{"formula": "Nb₃HfC₂N₂", "sg": "Cm, no. 8", "xc": "PBEsol", "volume [Å³ per atom]": 11.0}
{"formula": "Ni₂W", "case": "(110)-cut slab, t_film ≈ 11 Å, surface ∥ parent {111}_cubic, outermost Ni → Co", "xc": "HSE06", "net magnetic moment [μB per atom]": 0.36}
{"formula": "AuPt₃", "sg": "C2/m, no. 12", "xc": "HSE06", "density of states within about 0.4 eV of the Fermi level [states/eV per atom]": 0.802}
{"formula": "WC-type NbN", "xc": "PBEsol", "density of states within about 0.4 eV of the Fermi level [states/eV per atom]": 0.157}